DFT results

* MnCoPd2 (1 1 0) (Pmmm, #47), 6.7 Å thin film: revPBE near-Fermi-level density of states (DOS, window half-width ≈ 0.2 eV) 0.978 states/eV per atom, spin polarization around the Fermi energy -73.69 %, maximum local spin moment 4.005 Bohr magnetons
* Ta2WCN2 (Amm2), (010) surface, 4.6 Å film: PBEsol near-Fermi-level density of states (DOS, window half-width ≈ 0.2 eV) 0.968 states/eV per atom
* VP, thin (10-10)-oriented layer, ≈8 Å thick, P → S substitution at the outermost P sites: PBEsol near-Fermi-level density of states (DOS, window half-width ≈ 0.2 eV) 0.980 states/eV per atom, spin polarization around the Fermi energy 0.97 %, maximum local spin moment 0.308 Bohr magnetons
* HfZrSe2Te2 (C2/m, #12), two-dimensional crystal, 2L: rVV10 near-Fermi-level density of states (DOS, window half-width ≈ 0.2 eV) 0.190 states/eV per atom
* Ni3Ga (Pm-3m): PBE near-Fermi-level density of states (DOS, window half-width ≈ 0.2 eV) 0.867 states/eV per atom, mean magnitude of the group velocity on the Fermi surface 2.471 10⁵ m/s, spin polarization around the Fermi energy -44.19 %, maximum local spin moment 0.260 Bohr magnetons
* InAg3 (1 0 0) (I4/mmm, #139), 6.3 Å thin film: optB88-vdW (remark: doubtful: the k-mesh, or the interpolation on it, may be too coarse) near-Fermi-level density of states (DOS, window half-width ≈ 0.2 eV) 0.267 states/eV per atom
* MnCoPdNi (1 1 0) (Pmm2, #25), 4.2 Å thin film: PBEsol near-Fermi-level density of states (DOS, window half-width ≈ 0.2 eV) 1.102 states/eV per atom, spin polarization around the Fermi energy -61.99 %, maximum local spin moment 3.580 Bohr magnetons
* LaO (1 1 0) (Fm-3m, #225), 5.4 Å thin film: PBE+D3 near-Fermi-level density of states (DOS, window half-width ≈ 0.2 eV) 0.723 states/eV per atom
* Y2BiO2 (1 0 1) (I4/mmm, #139), 11.1 Å thin film: LDA (remark: doubtful) near-Fermi-level density of states (DOS, window half-width ≈ 0.2 eV) 0.098 states/eV per atom
* marcasite-type NiAs2: r2SCAN+rVV10 near-Fermi-level density of states (DOS, window half-width ≈ 0.2 eV) 0.354 states/eV per atom
* Ru2Rh (0 0 1) (C2/c, #15), 8.5 Å thin film: r²SCAN near-Fermi-level density of states (DOS, window half-width ≈ 0.2 eV) 1.120 states/eV per atom
* α-Ti (P63/mmc), (0001) surface, 13.7 Å film: MS2 near-Fermi-level density of states (DOS, window half-width ≈ 0.2 eV) 1.317 states/eV per atom
* Na2Au (1 0 1) (I4/mcm, #140), 4.3 Å thin film: LDA near-Fermi-level density of states (DOS, window half-width ≈ 0.2 eV) 0.358 states/eV per atom
* Cr, thin (111)-oriented layer, ≈11 Å thick, Cr → Mn substitution at the outermost Cr sites: LDA near-Fermi-level density of states (DOS, window half-width ≈ 0.2 eV) 0.847 states/eV per atom
* B2 RuAl (Pm-3m): revPBE near-Fermi-level density of states (DOS, window half-width ≈ 0.2 eV) 0.778 states/eV per atom, mean magnitude of the group velocity on the Fermi surface 5.636 10⁵ m/s
* FeGa (1 1 0) (Pm-3m, #221), 6.1 Å thin film: r²SCAN near-Fermi-level density of states (DOS, window half-width ≈ 0.2 eV) 0.491 states/eV per atom, spin polarization around the Fermi energy -45.89 %, maximum local spin moment 2.911 Bohr magnetons
* ordered Sn0.5Si0.5O2, thin (010)-oriented layer, ~10 Å slab cut parallel to {110} of the tetragonal parent structure, with S occupying the outermost O sites: PBE near-Fermi-level density of states (DOS, window half-width ≈ 0.2 eV) 0.087 states/eV per atom
* TiVWN3 (Amm2, #38): LDA near-Fermi-level density of states (DOS, window half-width ≈ 0.2 eV) 0.171 states/eV per atom
* VMoN2 (P-3m1, #164): LDA near-Fermi-level density of states (DOS, window half-width ≈ 0.2 eV) 0.453 states/eV per atom, mean magnitude of the group velocity on the Fermi surface 5.104 10⁵ m/s
* MnP-type PdGe (0 0 1), 12.7 Å thin film: rev-vdW-DF2 near-Fermi-level density of states (DOS, window half-width ≈ 0.2 eV) 0.488 states/eV per atom
* SnP (1 0 0) (I4mm, #107), 5.7 Å thin film: PW91 near-Fermi-level density of states (DOS, window half-width ≈ 0.2 eV) 0.673 states/eV per atom
* PdNiGeSi (Pmn2_1, #31): PBE+rVV10L near-Fermi-level density of states (DOS, window half-width ≈ 0.2 eV) 0.261 states/eV per atom
* ThRhSi3 (I4mm), (100) surface, 8.5 Å film: PBEsol (remark: doubtful) near-Fermi-level density of states (DOS, window half-width ≈ 0.2 eV) 0.309 states/eV per atom
* CrB-type ZrPt (0 0 1), 12.8 Å thin film: PBEsol near-Fermi-level density of states (DOS, window half-width ≈ 0.2 eV) 0.717 states/eV per atom
* Fe4CoPt5 (1 1 0) (P4/mmm, #123), 7.6 Å thin film: PBEsol near-Fermi-level density of states (DOS, window half-width ≈ 0.2 eV) 1.083 states/eV per atom, spin polarization around the Fermi energy -51.95 %, maximum local spin moment 3.091 Bohr magnetons
* ZrAgGe (0 0 1) (I4/mmm, #139), 7.2 Å thin film: PBE near-Fermi-level density of states (DOS, window half-width ≈ 0.2 eV) 0.370 states/eV per atom
* PdSe2 (1 1 1) (Pa-3, #205), 11.0 Å thin film: PBE near-Fermi-level density of states (DOS, window half-width ≈ 0.2 eV) 0.703 states/eV per atom
* Ru2Al3 (0 0 1) (I4/mmm, #139), 21.5 Å thin film: LDA (VWN) (remark: doubtful) near-Fermi-level density of states (DOS, window half-width ≈ 0.2 eV) 0.240 states/eV per atom
* C54 TiSi2: PBEsol near-Fermi-level density of states (DOS, window half-width ≈ 0.2 eV) 0.367 states/eV per atom
* ZrSe3 (P2_1/m, #11): optB86b-vdW near-Fermi-level density of states (DOS, window half-width ≈ 0.2 eV) 0.101 states/eV per atom
* CoZn (10-10) (P6_3/mmc, #194), 6.8 Å thin film: PBE near-Fermi-level density of states (DOS, window half-width ≈ 0.2 eV) 0.905 states/eV per atom, spin polarization around the Fermi energy -59.27 %, maximum local spin moment 1.532 Bohr magnetons
* Au3Li (1 1 1) (Pm-3m, #221), 6.9 Å thin film: r2SCAN+D3(BJ) (remark: doubtful) near-Fermi-level density of states (DOS, window half-width ≈ 0.2 eV) 0.396 states/eV per atom